DFT results

r²SCAN+rVV10 predicts that a-In2O3–Ga2O3–SnO2–ZnO (31.6 mol% In2O3, 18.8 mol% Ga2O3, 31.6 mol% SnO2, 18 mol% ZnO) (remark: a learned potential made the glass) has a density of 6.239 g/cm3, an elastic modulus (E) of 107 GPa, a cation coordination number (mean) of 5.22, an average bond length d_avg of 2.059 angstrom and a ΔE_form of -1.80 eV atom⁻¹.
r²SCAN+rVV10 gives a-Ge22Sb9Te45Se24 (at.%) (remark: a learned potential made the glass) a density of 5.198 g/cm3, an elastic modulus (E) of 20.7 GPa, a CN_avg of 2.59, an average bond length d_avg of 2.623 angstrom and a ΔE_form of -0.0388 eV atom⁻¹.
r²SCAN with HSE06's shift predicts that a-Ge9Te19Se72 (at.%) (remark: a learned potential made the glass; this method failed a lab check: Tauc gap, between like materials) has a calculated Tauc gap of 1.17 eV.
r²SCAN with HSE06's shift predicts that amorphous Ta86Hf14 oxide (remark: a learned potential made the glass) has a calculated Tauc gap of 4.66 eV and a refractive index at a wavelength of 633 nm of 2.076.
r2SCAN gives a-Si0.91Ca0.09O1.59N0.22 (remark: a learned potential made the glass) a total dielectric constant (electronic + ionic) of 5.39.
r2SCAN predicts that a-Si52N48 (density 2.558 g/cm³) (remark: a learned potential made the glass) has a total dielectric constant (electronic + ionic) of 9.36.
r²SCAN with HSE06's shift predicts that a-La2O3–ZrO2–Al2O3 (32.6 mol% La2O3, 51.9 mol% ZrO2, 15.6 mol% Al2O3) (remark: a learned potential made the glass) has a calculated Tauc gap of 5.34 eV and a refractive index at a wavelength of 633 nm of 2.037.
r²SCAN+rVV10 gives a-SiO2–Al2O3 (88.3 mol% SiO2, 11.7 mol% Al2O3) (remark: a learned potential made the glass) a density of 2.321 g/cm3, an elastic modulus (E) of 70.9 GPa, a cation coordination number (mean) of 4.00, an average bond length d_avg of 1.648 angstrom and a ΔE_form of -2.99 eV atom⁻¹.